[harmonic transition-state theory on optB88-vdW//rev-vdW-DF2] splitting of surface-bound SiI3CH3 into surface-bound CH3 and SiI3 on the Si-terminated (210) face of TiSi (b shortest, a longest) (remark: the same calculation in rev-vdW-DF2 missed its lab check on barriers; an adsorbate has partly split; only an estimate, as no saddle converged; further bonds break past the saddle): log10 of the forward rate constant in s⁻¹ (200 °C) = 0.6, log10 of the forward rate constant in s⁻¹ (300 °C) = 2.8, log10 of the forward rate constant in s⁻¹ (400 °C) = 4.4, log10 of the backward rate constant in s⁻¹ (300 °C, per site at unit coverages) = 3.2
[harmonic transition-state theory on RPBE//rev-vdW-DF2] the reaction Ni(CH2CHCH2)(Cp)* → Ni(Cp)* + CH2CHCH2* on Al/Ni-terminated NiAl(110) (remark: DFT didn't follow the whole path; the reactant is unbound in this method, so this means little): log10 of the forward rate constant in s⁻¹ (200 °C) = -6.7, log10 of the forward rate constant in s⁻¹ (300 °C) = -3.5, log10 of the forward rate constant in s⁻¹ (400 °C) = -1.3
[harmonic transition-state theory on rev-vdW-DF2] reaction Ru(tmm)(CO)3* + O* → Ru(CH2C(CH)CH2)(CO)3* + OH* on Ru(10-11), tmm: trimethylenemethane (remark: this method missed its lab check on barriers): log10 of the forward rate constant in s⁻¹ (200 °C, per site at unit coverages) = 0.2, log10 of the forward rate constant in s⁻¹ (300 °C, per site at unit coverages) = 2.5, log10 of the forward rate constant in s⁻¹ (400 °C, per site at unit coverages) = 4.1, log10 of the backward rate constant in s⁻¹ (300 °C, per site at unit coverages) = 0.3
[harmonic transition-state theory on rev-vdW-DF2] the reaction cyclo[CH2CH2CH2CH2CH]* → cyclo[CH2CH2CH2CHCH]* + H* on N-terminated ε-TaN(10-11) (remark: this method missed its lab check on barriers): log10 of the forward rate constant in s⁻¹ (200 °C) = 10.9, log10 of the forward rate constant in s⁻¹ (300 °C) = 11.4, log10 of the forward rate constant in s⁻¹ (400 °C) = 11.7, log10 of the backward rate constant in s⁻¹ (300 °C, per site at unit coverages) = 3.8
[harmonic transition-state theory on rev-vdW-DF2] the reaction RuH2(PF3)* → RuH(PF3)* + H* on Ru/Si-terminated CsCl-type RuSi(110) (remark: this method missed its lab check on barriers): log10 of the forward rate constant in s⁻¹ (200 °C) = 8.1, log10 of the forward rate constant in s⁻¹ (300 °C) = 9.0, log10 of the forward rate constant in s⁻¹ (400 °C) = 9.6, log10 of the backward rate constant in s⁻¹ (300 °C, per site at unit coverages) = 10.3
[harmonic transition-state theory on optB88-vdW//rev-vdW-DF2] elementary step *IrO → *Ir + *O on Ir(111) (remark: the same calculation in rev-vdW-DF2 missed its lab check on barriers; a much lower path may exist): log10 of the forward rate constant in s⁻¹ (200 °C) = -5.4, log10 of the forward rate constant in s⁻¹ (300 °C) = -2.3, log10 of the forward rate constant in s⁻¹ (400 °C) = -0.1, log10 of the backward rate constant in s⁻¹ (300 °C, per site at unit coverages) = 6.8
[harmonic transition-state theory on RPBE//rev-vdW-DF2] step NH3* + I* → NH2* + HI* on Al3Ta(110) with Al termination (remark: a lower minimum lies just before the saddle): log10 of the forward rate constant in s⁻¹ (200 °C, per site at unit coverages) = -2.5, log10 of the forward rate constant in s⁻¹ (300 °C, per site at unit coverages) = 0.0, log10 of the forward rate constant in s⁻¹ (400 °C, per site at unit coverages) = 1.7
[harmonic transition-state theory on r²SCAN+rVV10//rev-vdW-DF2] dissociation of adsorbed CCCC into 2 adsorbed C2 on Rh(211) (remark: the same calculation in rev-vdW-DF2 missed its lab check on barriers; the slab's lower magnetic state isn't used): log10 of the forward rate constant in s⁻¹ (200 °C) = 6.3, log10 of the forward rate constant in s⁻¹ (300 °C) = 7.6, log10 of the forward rate constant in s⁻¹ (400 °C) = 8.5, log10 of the backward rate constant in s⁻¹ (300 °C, per site at unit coverages) = -0.3
[harmonic transition-state theory on optB88-vdW//rev-vdW-DF2] the reaction NH3* → NH2* + H* on Co/Si-terminated CoSi(100) (remark: the same calculation in rev-vdW-DF2 missed its lab check on barriers): log10 of the forward rate constant in s⁻¹ (200 °C) = 0.9, log10 of the forward rate constant in s⁻¹ (300 °C) = 2.9, log10 of the forward rate constant in s⁻¹ (400 °C) = 4.3, log10 of the backward rate constant in s⁻¹ (300 °C, per site at unit coverages) = 3.0, log10 of the reaction probability per collision from the gas (300 °C) = -3.1
[harmonic transition-state theory on RPBE//rev-vdW-DF2] Si2H6* → 2 SiH3* on the Si-terminated (112) surface of tetragonal WSi2 (remark: the reactant is unbound in this method, so this means little): log10 of the forward rate constant in s⁻¹ (200 °C) = 4.5, log10 of the forward rate constant in s⁻¹ (300 °C) = 5.8, log10 of the forward rate constant in s⁻¹ (400 °C) = 6.7
[harmonic transition-state theory on r²SCAN+rVV10//rev-vdW-DF2] dissociation of adsorbed CpH into adsorbed Cp and H on the Si-terminated NbSi2(10-12) surface (remark: the same calculation in rev-vdW-DF2 missed its lab check on barriers; the surface itself rearranges): log10 of the forward rate constant in s⁻¹ (200 °C) = 4.5, log10 of the forward rate constant in s⁻¹ (300 °C) = 6.1, log10 of the forward rate constant in s⁻¹ (400 °C) = 7.3, log10 of the backward rate constant in s⁻¹ (300 °C, per site at unit coverages) = 4.4, log10 of the reaction probability per collision from the gas (300 °C) = 0.0
[harmonic transition-state theory on r²SCAN+rVV10//rev-vdW-DF2] surface decomposition of AlH(CH3)Cl* to Al(CH3)Cl* + H* on the Al termination of θ-CuAl2(001) (remark: the same calculation in rev-vdW-DF2 missed its lab check on barriers): log10 of the forward rate constant in s⁻¹ (200 °C) = 6.0, log10 of the forward rate constant in s⁻¹ (300 °C) = 7.3, log10 of the forward rate constant in s⁻¹ (400 °C) = 8.2, log10 of the backward rate constant in s⁻¹ (300 °C, per site at unit coverages) = 10.2, log10 of the reaction probability per collision from the gas (300 °C) = 0.0
[harmonic transition-state theory on r²SCAN+rVV10//rev-vdW-DF2] loss of one H atom from adsorbed CH3N(CH2)NH2 to the Co(0001) surface, leaving CH3N(CH)NH2* and H* (remark: the same calculation in rev-vdW-DF2 missed its lab check on barriers): log10 of the forward rate constant in s⁻¹ (200 °C) = 8.3, log10 of the forward rate constant in s⁻¹ (300 °C) = 9.2, log10 of the forward rate constant in s⁻¹ (400 °C) = 9.8, log10 of the backward rate constant in s⁻¹ (300 °C, per site at unit coverages) = 7.3
[harmonic transition-state theory on RPBE//rev-vdW-DF2] cyclo[C(CH2CH3)(O)CCCHCHCH]* → CH3CH2C(O)CCCHCHCH* on Mo(321): log10 of the forward rate constant in s⁻¹ (200 °C) = 9.9, log10 of the forward rate constant in s⁻¹ (300 °C) = 10.5, log10 of the forward rate constant in s⁻¹ (400 °C) = 10.9, log10 of the backward rate constant in s⁻¹ (300 °C) = 6.0
[harmonic transition-state theory on RPBE//rev-vdW-DF2] reaction chain-C6* → CCCC* + C2* on Si-terminated IrSi(011) (axes b < a < c), chain-C6: a chain of bare carbon atoms: log10 of the forward rate constant in s⁻¹ (200 °C) = -9.0, log10 of the forward rate constant in s⁻¹ (300 °C) = -5.1, log10 of the forward rate constant in s⁻¹ (400 °C) = -2.5, log10 of the backward rate constant in s⁻¹ (300 °C, per site at unit coverages) = 1.1
[harmonic transition-state theory on r²SCAN+rVV10//rev-vdW-DF2] Langmuir–Hinshelwood step HCl* + O* → OH* + Cl* on Ni/Si-terminated NiSi(111) (remark: the same calculation in rev-vdW-DF2 missed its lab check on barriers): log10 of the forward rate constant in s⁻¹ (200 °C, per site at unit coverages) = 11.6, log10 of the forward rate constant in s⁻¹ (300 °C, per site at unit coverages) = 11.5, log10 of the forward rate constant in s⁻¹ (400 °C, per site at unit coverages) = 11.5, log10 of the backward rate constant in s⁻¹ (300 °C, per site at unit coverages) = -1.2